First-principles data

Calculations on SrNbVO6 in P2_1/c with r2SCAN yield a cell volume per atom of 14.3 Å³/atom.

Calculations on Li3Fe2(P2O7)2 in P1 with HSE06 yield a max. atomic moment of 4.09 μ_B, a magnetization of 0.04 T and a FM stabilisation energy against the most favourable competing order of -6 meV per magnetic atom.

Calculations on Ta5Ni6Sn6 in Cm with r2SCAN yield a cell volume per atom of 18.3 Å³/atom.

With HSE06, we obtain for Ba4CoFeN4 in P2_1/m a cell volume per atom of 22.6 Å³/atom.

Calculations on Be2TeSe in P-4m2 with r2SCAN+rVV10 yield a magnetization M of 0.00 μB per atom.

Calculations on Fe2GaCrO6 in R3 with r2SCAN+U yield a G-modulus of 100 GPa and an elastic modulus of 261 GPa.

With r2SCAN+rVV10, we obtain for the (010) TlCd5O(OH)6F5 surface in Pm a surface formation energy of 1.07 J m⁻².

With r2SCAN, we obtain for Cu3PSe2S2 in Pmn21 a magnetization M of 0.00 μB per atom.

With r2SCAN+U, we obtain for RuV2O5 in P2/c a cell volume per atom of 10.4 Å³/atom.

With r2SCAN+rVV10, we obtain for Mo2Mn3Si in P6_3/mmc a magnetization M of 0.00 μB per atom.

With r2SCAN+rVV10, we obtain for SmPtGeBr7 in Ibam (remark: 4f moments left out) a magnetization M of 0.00 μB per atom.

Calculations on In2Sn3Si2 in P1 with r2SCAN yield a cell volume per atom of 28.9 Å³/atom.